First-principles data

TiSb [P213] was studied in r²SCAN, where its Fermi-level DOS including spin-orbit effects equals 0.53 per eV per atom.

Within r²SCAN, FeNi3Pt12 [P4/mmm] is found to have a Fermi-level DOS including spin-orbit effects of 1.25 per eV per atom and a cohesive energy per atom with spin-orbit coupling (SOC) of 5.13 eV atom⁻¹.

Ca3YbSb3 [Cc] was studied in r2SCAN+rVV10, where its Fermi-level DOS including spin-orbit effects equals 0.90 per eV per atom.

RuSbTe [Pmn21] was studied in r²SCAN, where its Fermi-level DOS including spin-orbit effects equals 0.47 per eV per atom.

Ba3TiBi3 [Cmce] was studied in r2SCAN+rVV10, where its Fermi-level DOS including spin-orbit effects equals 0.39 per eV per atom.

RbPu3I8 [R-3m] was studied in r2SCAN+rVV10, where its Fermi-level DOS including spin-orbit effects equals 0.98 per eV per atom.

La4PtAsTe2 [P2/m] was studied in r2SCAN+rVV10, where its Fermi-level DOS including spin-orbit effects equals 0.65 per eV per atom.

Y3RuAu2 [P4/mmm] was studied in r²SCAN, where its Fermi-level DOS including spin-orbit effects equals 0.57 per eV per atom.

HfZr3As2P2 [P3m1] was studied in r²SCAN, where its Fermi-level DOS including spin-orbit effects equals 0.26 per eV per atom.

Within r²SCAN, Ti6GeTe2 [P-62m] is found to have a Fermi-level DOS including spin-orbit effects of 0.70 per eV per atom.

Within r²SCAN, Ca2PtSn3 [Cm] is found to have a Fermi-level DOS including spin-orbit effects of 0.41 per eV per atom.

Ca2RhAu [P4/mmm] was studied in r²SCAN, where its Fermi-level DOS including spin-orbit effects equals 0.32 per eV per atom.

Within r²SCAN, Ta3Ir5 [Cmmm] is found to have a Fermi-level DOS including spin-orbit effects of 0.64 per eV per atom and a cohesive energy per atom with spin-orbit coupling (SOC) of 7.47 eV atom⁻¹.

Within r²SCAN, RhPt2Zn [P4/mmm] is found to have a Fermi-level DOS including spin-orbit effects of 0.60 per eV per atom and a cohesive energy per atom with spin-orbit coupling (SOC) of 4.54 eV atom⁻¹.

Within r²SCAN, Ta4NbMn [P4/mmm] is found to have a Fermi-level DOS including spin-orbit effects of 0.84 per eV per atom and a cohesive energy per atom with spin-orbit coupling (SOC) of 6.62 eV atom⁻¹.

Within r²SCAN, Ti4WIr [P-3m1] is found to have a Fermi-level DOS including spin-orbit effects of 1.11 per eV per atom and a cohesive energy per atom with spin-orbit coupling (SOC) of 5.80 eV atom⁻¹.

Pd4AuBi2 [C2/m] was studied in r²SCAN, where its Fermi-level DOS including spin-orbit effects equals 0.48 per eV per atom.

Within r²SCAN, SrPtGe [P213] is found to have a Fermi-level DOS including spin-orbit effects of 0.18 per eV per atom.

Within r²SCAN, Ca6Pt2Ag [Immm] is found to have a Fermi-level DOS including spin-orbit effects of 0.56 per eV per atom.

Within r²SCAN, Sr2PtAu3Ga4 [P-4m2] is found to have a Fermi-level DOS including spin-orbit effects of 0.44 per eV per atom.

Rh4Pt2Sn2B [I4/mmm] was studied in r²SCAN, where its Fermi-level DOS including spin-orbit effects equals 0.56 per eV per atom.

Within r²SCAN, Ni3AuSn6 [R-3m] is found to have a Fermi-level DOS including spin-orbit effects of 0.37 per eV per atom.

La2Pt4GaGe3 [P-4m2] was studied in r²SCAN, where its Fermi-level DOS including spin-orbit effects equals 0.49 per eV per atom.

Within r²SCAN, Mg2Pd3Pt4 [C2/m] is found to have a Fermi-level DOS including spin-orbit effects of 0.73 per eV per atom.

Within r²SCAN, Hf2GeAs [R-3m] is found to have a Fermi-level DOS including spin-orbit effects of 0.39 per eV per atom.

Within r²SCAN, Pd15CuBi4 [P4/mmm] is found to have a Fermi-level DOS including spin-orbit effects of 0.39 per eV per atom.

Within r²SCAN, TaCoIrZn [F-43m] is found to have a Fermi-level DOS including spin-orbit effects of 0.31 per eV per atom and a cohesive energy per atom with spin-orbit coupling (SOC) of 5.45 eV atom⁻¹.

Within r²SCAN, Y2Pt3AgGe4 [P-4m2] is found to have a Fermi-level DOS including spin-orbit effects of 0.43 per eV per atom.

CuAuZn2 [Pmmn] was studied in r²SCAN, where its Fermi-level DOS including spin-orbit effects equals 0.26 per eV per atom.

Within r2SCAN+rVV10, La5Ga2Bi2 [Cmce] is found to have a Fermi-level DOS including spin-orbit effects of 0.55 per eV per atom.

tetragonal Heusler Rh2FeSn was studied in r²SCAN, where its Fermi-level DOS including spin-orbit effects equals 0.27 per eV per atom.

PuNiAs [P63/mmc] was studied in r²SCAN, where its Fermi-level DOS including spin-orbit effects equals 1.75 per eV per atom.